Q: What does DFT-r2SCAN give for interstitial Br in Mo (Im-3m) (most favorable site, Br coordination: 5 Mo, host Mo off-lattice)?
A: The Bader charge of Br is -0.78 e and the Bader volume of Br is 15.2 Å³.

Q: What does rev-vdW-DF2//r²SCAN+rVV10 give for tetrakis(dimethylamido)hafnium adsorbed on a full inhibitor layer of bis(dimethylamino)dimethylsilane (bound by SiMe2(NMe2)2 → SiC4H12N* + C2H6N*; 1.3 per nm²), less one molecule per cell, on bare tungsten(110) (in-plane cell area 1.48 nm²) (remark: not checked against measurements)?
A: The molecular adsorption energy (negative if bound) is -1.96 eV.